{"compound": "anatase (titania)", "system": "point defect Co_Ti, charge +1, spin 1, about Cs symmetry, nucleus: Co with 6 O at 1.77 to 1.94 Å, part of the defect and with the most spin", "method": "PBEsol on HSE06 geometries", "remark": "transition-metal guests' couplings missed their lab check; a lower, rearranged state exists; another electronic state than HSE06's; the orbital term is left out, and may be large", "⁵⁹Co Fermi contact coupling constant [MHz]": -87.7, "⁵⁹Co anisotropic HFCC T (A∥ = a_iso + 2T) [MHz]": -40.0}